Computed values

| compound | symmetry | case | measured | method | remark | result |
|---|---|---|---|---|---|---|
| Co(0001) (clean surface) | - | Ta atom (bonded to 5 Cl, and to 3 Co of the surface) of intact adsorbed TaCl5, 1.19 nm⁻² coverage | - | RPBE ΔSCF on r²SCAN+rVV10 geometries | not checked against measurements; about the mean of a spin-split line; less sure for a transition metal in a compound | core-level Ta 4f7/2 binding-energy shift (relative to Ta bonded to 5 Cl in gaseous TaCl5, after adding the adsorbate-free surface's work function) -4.61 eV |
| quartz (SiO2) | P3221, trigonal | K_i-Mg_Si pair, spin-1/2 center with charge 0 and roughly C1 symmetry | - | HSE06 | HSE06, which gave the structure, may spread the hole too far | net spin on all the K atoms 0.01 electrons; net spin on all the Mg atoms -0.01 electrons; net spin on all the O atoms 1.00 electrons; net spin on all the Si atoms 0.00 electrons |
| O-deficient site (V_O) with added F close to the a-ZrO2/a-Al2O3 interface | - | z = 5.2 Å into amorphous Al2O3, with z = 0 at interface 1 | - | HSE06 | one site in one model; the glass itself may hold the carrier; a nearby site is lower; a lower state of another sort isn't counted; involves a charge at which the stack's own anions bond to each other; this method missed its lab check | transition level above valence band of amorphous ZrO2 (+3/+1) 0.82 eV |
| cubic Ta | Im-3m, cubic | Ir randomly substituted for Ta, c = 12.0/100 per lattice site, no phonons, direction-averaged | - | r²SCAN + Kubo-Greenwood on PBEsol geometries | - | residual resistivity 31.4 μΩ cm; residual resistivity per defect concentration 2.6 μΩ cm per % of sites |
| amorphous Al2O3/amorphous InGaZn4O7 heterostructure | - | added O atom (bonded to 2 Al at 1.75 to 1.83 Å and 1 In at 2.29 Å; 1.4 Å into the amorphous Al2O3 from the interface) at interstitial O (charge 0; 1.4 Å into the amorphous Al2O3 from the interface) in a stack | - | HSE06 | one small model of the interface; includes a wider rearrangement of the stack; atoms move off their sites | intrinsic-atomic-orbital (IAO) charge of O (ground state) -0.89 e |
| a free-standing (010) film of 10 cation layers cut from θ (C2/m) Al2O3 | - | indexed on a 11.8 × 2.9 × 5.6 Å cell, with 6 H2O taken up on each face per 64 Å² cell | - | r²SCAN on r²SCAN+rVV10 geometries | not checked against measurements | energy relative to the bulk α (corundum, R-3c) phase and free H2O at 0 K -16.8 meV per cation; energy of the crystal that it was cut from relative to the bulk α (corundum, R-3c) phase 54.6 meV per cation |
| amorphous In-Ga-O with In:Ga = 2:1 | - | O atom (neighbours Ga at 1.89 Å (which has 5 O), Ga at 1.98 Å (5 O), In at 2.12 Å (5 O)), defect-free quenched configuration #6, spectral broadening 1 eV, measured ZnO peak used as the energy calibration standard | - | LAK with a full core hole on r²SCAN geometries | such values missed their lab check; a learned potential made the glass | onset of the O K-edge absorption (where the cross-section reaches 0.25 Mb) 532.29 eV; centroid of the O K-edge absorption (over 528 to 548 eV) 538.63 eV; peak energy of the O K-edge absorption (1st of 3 peaks) 534.0 eV; peak energy of the O K-edge absorption (2nd of 3 peaks) 538.1 eV; peak energy of the O K-edge absorption (3rd of 3 peaks) 547.3 eV |
| K atom inserted into amorphous Ru37Ta37N26 | - | largest-void insertion with ionic relaxation, mean of the per-site values | - | PBEsol on r²SCAN geometries | not checked against measurements; a learned potential made the glass | solution energy (against bulk K) 2.64 eV |
| α-quartz GeO2 | P3121, trigonal | H_i-V_Ge pair, charge -1, C1 symmetry, local vibrational mode: the 3rd highest of 5, mostly of atoms other than the defect's H and O, in a phonon gap | - | r2SCAN | - | share of the mode's kinetic energy (on an O 1.02 Å from the defect's H) 0.74; share of the mode's kinetic energy (on a nearby Ge) 0.17; share of the mode's kinetic energy (on a nearby O) 0.03 |
| cubic RuSi | Pm-3m, cubic | at a constant hydrostatic tensile stress of 2 GPa | RuSi (α, CsCl type, Pm-3m) at ambient pressure: a = 2.9 Å | RPBE | - | lattice constant a 2.957 Å |
| amorphous In-Ga-Zn oxide (In:Ga:Zn = 3:2:1) | - | O atom (bonded to 4 In; 3.41 Å from the defect) at an O vacancy (charge +2; the missing O was bonded to 4 In; nearest metals In at 2.2 Å, In at 2.4 Å, In at 2.5 Å, In at 2.5 Å and In at 3.0 Å) | - | HSE06 on r²SCAN geometries | such values missed their lab check; a learned potential made the glass; the sign means little, as η is near 1 | quadrupole coupling C_Q of ¹⁷O 1.92 MHz |
| one Se atom on a free-standing hexagonal BN monolayer with one N atom and its three nearest neighbours removed and the 6 atoms at the pore edge replaced by O | - | position: landing site | - | rev-vdW-DF2 on r²SCAN+rVV10 geometries | - | net spin moment 2 μB |